unmodified iridium (111), ordered monolayer of the amine C4H11N (R-NH2 → RNH2*, R = butyl), surface density 4.49 molecules per nm², 2 in each cell
functional: rev-vdW-DF2
remark: not checked against measurements
Φ_bare: 5.79 eV